First-principles data

Compound	Space group	Theory	Remark	E_mix (ref. In3Ga3N5As and In3Al3N5As, both Cm) [meV/atom]
monoclinic In3AlGa2N5As	Cm, monoclinic	mBEEF	doubtful: it includes the strain energy of another functional's geometry	-4.548